| Formula | Symmetry | Functional | Remark | Result |
|---|---|---|---|---|
| Pb5Mg2S5Se2 | R3m, no. 160 | HSE | - | calculated minimum direct band gap 1.033 eV |
| K2CdThTe4 | P2/m, no. 10 | GGA-PBEsol | - | E_form -0.94 eV per atom |
| Hg4Br5ClI2 | Fmm2, no. 42 | PBEsol+D3(BJ) | doubtful: it includes the strain energy of another functional's geometry | E_form -0.68 eV per atom |
| CaAsH | P21/m, no. 11 | PBEsol0+SOC | - | θ_D from the mean sound velocity 352.6 K |